Computed values

DFT (r2SCAN) predicts that BiAc2Te (Pmmn) has a √⟨v_F²⟩ of 6.91 10⁵ m/s, an ωp,a of 3.47 eV, a ħω_p,b of 3.98 eV and a plasma frequency ωp along c of 3.38 eV.